Within DFT-r2SCAN, Cu₂Ir₄B₃ in Amm2, no. 38 is found to have a states at the Fermi level per eV per atom of its element (Ir 5d) of 0.40, a states at the Fermi level per eV per atom of its element (Cu 3d) of 0.13 and a states at the Fermi level per eV per atom of its element (B 2p) of 0.099.
Within DFT-r2SCAN, Zn₆CuTi in Amm2, no. 38 is found to have a states at the Fermi level of 0.35 per eV per atom.
CaNi5As3 in Cmcm was studied in DFT-r2SCAN, where its mean Bader basin volume (Ca) equals 13.8 Å³, its mean Bader basin volume (Ni) equals 12.2 Å³ and its mean Bader basin volume (As) equals 18.5 Å³.
Rh₃FeV₂ in Cmmm, no. 65 was studied in DFT-r2SCAN, where its colour CIELAB (L*) equals 85, its colour CIELAB (a*) equals 0.00, its colour CIELAB (b*) equals 1 and its colour CIELAB (C*) equals 1.
Pb2PoS in R-3m was studied in r²SCAN+rVV10, where its hole mass (in the ab plane) equals 0.15 m_e and its hole mass (along c) equals 0.18 m_e.
ScMnCsCl₆ in P312, no. 149 was studied in r²SCAN+U+rVV10, where its electron density of states mass equals 6.8 m_e, its effective density of conduction states at 300 K equals 4.4e+20 per cm³, its distance to the next conduction band of its spin equals 0.02 eV, its distance to the conduction bottom of the other spin equals 0.05 eV, its hole mass equals 11 m_e and its hole density of states mass equals 10 m_e.
Within r²SCAN+U, FeMnNa₂O₄ in P2/m, no. 10 is found to have a formation energy of -1.9 eV/atom.
Within DFT-r2SCAN, Ba2InGaO5 in Imma is found to have an energy above hull of 0.0 meV/atom, a cohesive energy of 5.09 eV/atom and a density of 6.33 g/cm³.
C₁₂H₁₅Br₃ in P1̄, no. 2 was studied in DFT-HSE06, where its calculated band gap equals 4.0 eV.
Within r²SCAN+U+rVV10, CoRb₂Br₂F₂ in C2/m, no. 12 is found to have an electrons per atom (filled shells, F 2p) of 5.8 and a band centre from the valence band top (filled shells, F 2p) of -2.92 eV.
Ti3TaRh4 in Pmma was studied in DFT-r2SCAN, where its states at the Fermi level per eV per atom of its element (Ti 3d) equals 1.13, its states at the Fermi level per eV per atom of its element (Ta 5d) equals 0.87 and its states at the Fermi level per eV per atom of its element (Rh 4d) equals 0.39.
Within r²SCAN+rVV10, GaAuI₄ in I4̄, no. 82 is found to have an electron effective mass of 0.66 m_e.
Pd₈Mn₂Sc in C2/m, no. 12 was studied in DFT-r2SCAN, where its states at the Fermi level equals 0.31 per eV per atom.
Sc8Ge3PS4 in R-3m was studied in DFT-r2SCAN, where its volume equals 19 Å³/atom.
Within r²SCAN+rVV10, K3AlBi2 in Ibam is found to have a formation energy of -0.5 eV/atom.
TiPd5 in Cmmm was studied in DFT-r2SCAN, where its absorption of a small sphere in water (400 to 700 nm) equals 9.1 μm²/μm³ and its absorption of a small sphere in water (700 to 1350 nm) equals 3.1 μm²/μm³.
Within DFT-r2SCAN, Zn₆Nb₇ in R3̄m, no. 166 is found to have a states at the Fermi level per eV per atom of its element (Nb 4d) of 0.62 and a states at the Fermi level per eV per atom of its element (Zn 3d) of 0.014.
cerium oxyselenide in P3̄m1, no. 164 was studied in DFT-r2SCAN, where its formation energy equals -3.3 eV/atom.
NbNaO₂ in P6₃/mmc, no. 194 was studied in GW (G0W0@r²SCAN), where its calculated least direct gap equals 2.45 eV, its quasiparticle weight at valence top equals 0.75, its quasiparticle weight at conduction bottom equals 0.76, its calculated band gap with spin-orbit coupling equals 2.32 eV and its calculated least direct gap with spin-orbit coupling equals 2.39 eV.
CsYS₂O₈ in P3̄, no. 147 was studied in DFT-r2SCAN, where its hole mass (in the ab plane) equals 10 m_e and its hole mass (along c) equals 13 m_e.
Ba4CuAu in P21/c was studied in DFT-r2SCAN, where its field gradient Vzz (Cu) equals -0.87 ×10²¹ V/m², its field gradient's asymmetry (Cu) equals 0.47, its quadrupole coupling size (Cu) equals 4.62 MHz and its highest NQR line (Cu) equals 2.39 MHz.
Within r²SCAN+U, CaCrGe2O6 in P21/c is found to have a volume of 12 Å³/atom.
Within DFT-r2SCAN, KAlO2 in Fd-3m is found to have a bulk modulus of 100 GPa.
Within DFT-r2SCAN, Pt₂NiMo in Pmmn, no. 59 is found to have a nearest neighbours (Mo–Pt) of 2.64 Å and a nearest neighbours (Ni–Pt) of 2.64 Å.